compound; system; method; remark; thermodynamic threshold energy at 0 K [eV]
gas-phase ion-pair formation e⁻ + SiMe(OH) → SiMe⁺ + OH⁻ + e⁻; -; CCSD(T)//ωB97X-D3(BJ); not checked against measurements; 10.48
dissociative electron ionisation of an isolated SiH2(NCO) molecule into SiH(NCO)⁺, atomic hydrogen and 2 outgoing electrons; -; CCSD(T)//ωB97X-D3(BJ); not checked against measurements; 11.36
dissociative electron ionisation of an isolated TaH2Cl3 molecule into TaHCl3⁺, atomic hydrogen and 2 outgoing electrons; -; PBE0-D3(BJ)//ωB97X-D3(BJ); not checked against measurements; 9.84
gas-phase dissociative ionization e⁻ + EtSH → CH3CH2S + H⁺ + 2 e⁻; parent molecule: ethanethiol; PBE0-D3(BJ)//ωB97X-D3(BJ); not checked against measurements; 17.19
gas-phase dissociative ionization e⁻ + SiCl2(OiPr) → SiCl(OiPr) + Cl⁺ + 2 e⁻; -; ωB97M-V//ωB97X-D3(BJ); not checked against measurements; 15.55
gas-phase dissociative electron attachment e⁻ + InCl(OMe) → In(OMe)⁻ + Cl; -; B2GP-PLYP-D3(BJ)//ωB97X-D3(BJ); not checked against measurements; 1.82
the gas-phase dissociative electron attachment e⁻ + RuH2(CO)3 → RuH(CO)3 + H⁻; -; PBE0-D3(BJ)//ωB97X-D3(BJ); not checked against measurements; 2.21
F atom elimination from ZnHF upon gas-phase electron capture to leave the ZnH⁻ anion; -; CCSD(T)//ωB97X-D3(BJ); not checked against measurements; 4.74